Q: What does r²SCAN give for interstitial H in zinc-blende GaAs (F-43m) (charge +1) (remark: rough, as an atom is too loosely held to be harmonic)?
A: The H self-force constant along the softest principal axis is 0.5 eV/Å², the H self-force constant in the principal direction of intermediate stiffness is 0.5 eV/Å² and the largest eigenvalue of the on-site force-constant matrix of H is 16.2 eV/Å².

Task: estimate the HSE result for a hydrogen interstitial defect in zinc blende gallium phosphide (charge state -1).
Answer: H self-force constant along the softest principal axis 2.5 eV/Å², H self-force constant in the principal direction of intermediate stiffness 2.5 eV/Å² and largest eigenvalue of the on-site force-constant matrix of H 6.2 eV/Å²

Q: What does GGA-PBEsol give for carbon-site hydrogen in 4H-silicon carbide (P63mc) (4H, C k site, +1 charge state, off-center H) (remark: from a small supercell, whose images affect the defect strongly; rough, as an atom is too loosely held to be harmonic)?
A: The H self-force constant along the softest principal axis is 2.0 eV/Å², the H self-force constant in the principal direction of intermediate stiffness is 2.5 eV/Å² and the largest eigenvalue of the on-site force-constant matrix of H is 11.2 eV/Å².